Calculated properties

formula  space group  method  bulk modulus [GPa]
Y4InS2  Cmcm  r²SCAN+rVV10  78
AuVO4  Cc  r²SCAN+rVV10  32
Nb6WMo5  Immm  r2SCAN meta-GGA  229
Ba8SrGa2  C2/m  r2SCAN meta-GGA  11